Task: estimate the r2SCAN+U result for FeTi2O2(PO4)2 (P21/c, no. 14) (at a temperature of 600 K).
Answer: third-order force as a percentage of the second-order force for classical thermal displacements 19, percent 4-phonon contribution to τ⁻¹ of heat-carrying phonons 18 and coherence contribution to lattice thermal conductivity in percent 40

Q: What does r2SCAN+U give for Ca7NiIr2O12 (R32, no. 155) (at a temperature of 300 K)?
A: The third-order force as a percentage of the second-order force for classical thermal displacements is 15, the percent 4-phonon contribution to τ⁻¹ of heat-carrying phonons is 10 and the coherence contribution to lattice thermal conductivity in percent is 30.

Task: estimate the r2SCAN+U result for O3-type sodium chromium oxide (at a temperature of 600 K).
Answer: third-order force as a percentage of the second-order force for classical thermal displacements 21, percent 4-phonon contribution to τ⁻¹ of heat-carrying phonons 15 and coherence contribution to lattice thermal conductivity in percent 3

Q: What does r2SCAN give for SmPS4 (I41/acd, no. 142) (at a temperature of 600 K)?
A: The third-order force as a percentage of the second-order force for classical thermal displacements is 23, the percent 4-phonon contribution to τ⁻¹ of heat-carrying phonons is 12 and the coherence contribution to lattice thermal conductivity in percent is 26.

Task: estimate the r2SCAN result for type-II clathrate germanium (at a temperature of 600 K).
Answer: third-order force as a percentage of the second-order force for classical thermal displacements 21, percent 4-phonon contribution to τ⁻¹ of heat-carrying phonons 10 and coherence contribution to lattice thermal conductivity in percent 2

Task: estimate the r2SCAN+rVV10 result for Cd2Sn2SbAs3 (C2, no. 5) (at a temperature of 600 K).
Answer: third-order force as a percentage of the second-order force for classical thermal displacements 27, percent 4-phonon contribution to τ⁻¹ of heat-carrying phonons 29 and coherence contribution to lattice thermal conductivity in percent 5

Task: estimate the r2SCAN+rVV10 result for MgHg2CdTe4 (I-42m, no. 121) (at a temperature of 300 K).
Answer: third-order force as a percentage of the second-order force for classical thermal displacements 26, percent 4-phonon contribution to τ⁻¹ of heat-carrying phonons 36 and coherence contribution to lattice thermal conductivity in percent 13

Task: estimate the r2SCAN+U result for perovskite dysprosium cobaltate (at a temperature of 300 K).
Answer: third-order force as a percentage of the second-order force for classical thermal displacements 14, percent 4-phonon contribution to τ⁻¹ of heat-carrying phonons 5 and coherence contribution to lattice thermal conductivity in percent 4

Task: estimate the r2SCAN+rVV10 result for La3CuSnSe7 (P63) (at 600 K).
Answer: third-order force as a percentage of the second-order force for classical thermal displacements 26, percent 4-phonon contribution to τ⁻¹ of heat-carrying phonons 9 and coherence contribution to lattice thermal conductivity in percent 29

Q: What does r2SCAN+rVV10 give for ordered Hg0.5Cd0.5S (P-4m2, no. 115) (at a temperature of 300 K)?
A: The third-order force as a percentage of the second-order force for classical thermal displacements is 25, the percent 4-phonon contribution to τ⁻¹ of heat-carrying phonons is 44 and the coherence contribution to lattice thermal conductivity in percent is 10.

Q: What does r2SCAN give for Mg2SnO4 (Pbam) (at 600 K)?
A: The third-order force as a percentage of the second-order force for classical thermal displacements is 21, the percent 4-phonon contribution to τ⁻¹ of heat-carrying phonons is 12 and the coherence contribution to lattice thermal conductivity in percent is 14.

Q: What does r2SCAN give for orthorhombic lead hafnium oxide (Pbam, no. 55) (at a temperature of 300 K)?
A: The third-order force as a percentage of the second-order force for classical thermal displacements is 14, the percent 4-phonon contribution to τ⁻¹ of heat-carrying phonons is 23 and the coherence contribution to lattice thermal conductivity in percent is 57.

Q: What does r2SCAN+U give for Ca2VO3 (Immm, no. 71) (at a temperature of 300 K)?
A: The third-order force as a percentage of the second-order force for classical thermal displacements is 15, the percent 4-phonon contribution to τ⁻¹ of heat-carrying phonons is 9 and the coherence contribution to lattice thermal conductivity in percent is 1.

Task: estimate the r2SCAN result for Tb3Au3Sb4 (I-43d, no. 220) (at a temperature of 600 K).
Answer: third-order force as a percentage of the second-order force for classical thermal displacements 28, percent 4-phonon contribution to τ⁻¹ of heat-carrying phonons 9 and coherence contribution to lattice thermal conductivity in percent 18

Task: estimate the r2SCAN+U result for Ba2LuFeO6 (Fm-3m) (at 300 K).
Answer: third-order force as a percentage of the second-order force for classical thermal displacements 15, percent 4-phonon contribution to τ⁻¹ of heat-carrying phonons 5 and coherence contribution to lattice thermal conductivity in percent 3

Q: What does r2SCAN give for SrMg2F6 (P-31m, no. 162) (at a temperature of 300 K)?
A: The third-order force as a percentage of the second-order force for classical thermal displacements is 19, the percent 4-phonon contribution to τ⁻¹ of heat-carrying phonons is 8 and the coherence contribution to lattice thermal conductivity in percent is 7.

Q: What does r2SCAN+U give for MnZr4(PO4)6 (R-3, no. 148) (at a temperature of 300 K)?
A: The third-order force as a percentage of the second-order force for classical thermal displacements is 13, the percent 4-phonon contribution to τ⁻¹ of heat-carrying phonons is 21 and the coherence contribution to lattice thermal conductivity in percent is 35.

Q: What does r2SCAN+rVV10 give for AgGaTeSe (Cc) (at 300 K)?
A: The third-order force as a percentage of the second-order force for classical thermal displacements is 22, the percent 4-phonon contribution to τ⁻¹ of heat-carrying phonons is 26 and the coherence contribution to lattice thermal conductivity in percent is 11.

Q: What does r2SCAN give for Sr3Al3TaSi2O14 (P321) (at 600 K)?
A: The third-order force as a percentage of the second-order force for classical thermal displacements is 20, the percent 4-phonon contribution to τ⁻¹ of heat-carrying phonons is 22 and the coherence contribution to lattice thermal conductivity in percent is 43.

Q: What does r2SCAN give for MgCdSi2As4 (I-4, no. 82) (at a temperature of 300 K)?
A: The third-order force as a percentage of the second-order force for classical thermal displacements is 17, the percent 4-phonon contribution to τ⁻¹ of heat-carrying phonons is 11 and the coherence contribution to lattice thermal conductivity in percent is 1.

Q: What does r2SCAN+rVV10 give for Ca2LaInSe4 (P2/m, no. 10) (at a temperature of 600 K) (remark: These force constants put the top of the spectrum at 230 cm⁻¹, where frozen waves give 243, so the fit is doubtful)?
A: The third-order force as a percentage of the second-order force for classical thermal displacements is 30, the percent 4-phonon contribution to τ⁻¹ of heat-carrying phonons is 19 and the coherence contribution to lattice thermal conductivity in percent is 20.

Task: estimate the r2SCAN result for ZrTeO5 (C2/c, no. 15) (at a temperature of 600 K).
Answer: third-order force as a percentage of the second-order force for classical thermal displacements 18, percent 4-phonon contribution to τ⁻¹ of heat-carrying phonons 9 and coherence contribution to lattice thermal conductivity in percent 13

Q: What does r2SCAN give for Al5C3N (P63/mmc, no. 194) (at a temperature of 600 K)?
A: The third-order force as a percentage of the second-order force for classical thermal displacements is 18, the percent 4-phonon contribution to τ⁻¹ of heat-carrying phonons is 9 and the coherence contribution to lattice thermal conductivity in percent is 11.

Task: estimate the r2SCAN result for Na2Ca3Si3O10 (C2/c) (at 300 K).
Answer: third-order force as a percentage of the second-order force for classical thermal displacements 14, percent 4-phonon contribution to τ⁻¹ of heat-carrying phonons 7 and coherence contribution to lattice thermal conductivity in percent 15

Task: estimate the r2SCAN result for Sr2CaWO6 (P21/c) (at 300 K).
Answer: third-order force as a percentage of the second-order force for classical thermal displacements 16, percent 4-phonon contribution to τ⁻¹ of heat-carrying phonons 12 and coherence contribution to lattice thermal conductivity in percent 15

Q: What does r2SCAN give for SrGa2P2 (P63/mmc, no. 194) (at a temperature of 600 K)?
A: The third-order force as a percentage of the second-order force for classical thermal displacements is 25, the percent 4-phonon contribution to τ⁻¹ of heat-carrying phonons is 13 and the coherence contribution to lattice thermal conductivity in percent is 4.

Task: estimate the r2SCAN result for huntite-type GdAB (at a temperature of 600 K).
Answer: third-order force as a percentage of the second-order force for classical thermal displacements 16, percent 4-phonon contribution to τ⁻¹ of heat-carrying phonons 12 and coherence contribution to lattice thermal conductivity in percent 20

Task: estimate the r2SCAN result for LiMnSb (P4/nmm) (at 300 K).
Answer: third-order force as a percentage of the second-order force for classical thermal displacements 25, percent 4-phonon contribution to τ⁻¹ of heat-carrying phonons 11 and coherence contribution to lattice thermal conductivity in percent 1

Task: estimate the r2SCAN result for Mn2CoSn (Imm2, no. 44) (at a temperature of 300 K).
Answer: third-order force as a percentage of the second-order force for classical thermal displacements 16, percent 4-phonon contribution to τ⁻¹ of heat-carrying phonons 5 and coherence contribution to lattice thermal conductivity in percent 4

Q: What does r2SCAN give for Ce3CuSiS7 (P63, no. 173) (at a temperature of 300 K)?
A: The third-order force as a percentage of the second-order force for classical thermal displacements is 17, the percent 4-phonon contribution to τ⁻¹ of heat-carrying phonons is 4 and the coherence contribution to lattice thermal conductivity in percent is 7.

Task: estimate the r2SCAN result for Y3ScS6 (P21/m, no. 11) (at a temperature of 300 K).
Answer: third-order force as a percentage of the second-order force for classical thermal displacements 16, percent 4-phonon contribution to τ⁻¹ of heat-carrying phonons 4 and coherence contribution to lattice thermal conductivity in percent 9

Task: estimate the r2SCAN result for Cu3V2O8 (P21/c) (at 600 K).
Answer: third-order force as a percentage of the second-order force for classical thermal displacements 23, percent 4-phonon contribution to τ⁻¹ of heat-carrying phonons 17 and coherence contribution to lattice thermal conductivity in percent 24